Computed values

* CsS₃ScZn (space group Cmcm): HSE06 calculated E_gap 3.2 eV
* F₆FeRb₂ (space group I4/mmm): HSE06 calculated E_gap 3.9 eV
* PbIBr (space group Pnma): DD-r2SCANH with spin-orbit coupling calculated E_gap 3.1 eV
* MgO₄Pt₂ (space group I4₁): HSE06 calculated E_gap 0.3 eV
* ClLi (space group P6₃mc): HSE06 calculated E_gap 7.3 eV [measured: ClLi (phase not stated): band gap 9.4 eV (minimum gap)]
* BiCsF₆Pb (space group P3m1): HSE06 calculated E_gap 5.2 eV
* GeIrMg (space group Pnma): r2SCAN calculated E_gap 0.0 eV
* MgAl2H8 (space group C2/m): HSE06 calculated E_gap 4.2 eV
* InNbV₂ (space group Fm3̄m): r2SCAN calculated E_gap 0.7 eV
* Ba₂IrN₂Rh (space group P3̄m1): HSE06 with spin-orbit coupling calculated E_gap 0.5 eV
* Cl₃Li₄NbS₂ (space group R3m): DD-r2SCANH with spin-orbit coupling calculated E_gap 1.9 eV
* HgTe₂Tl₂ (space group P2₁/c): HSE06 calculated E_gap 0.7 eV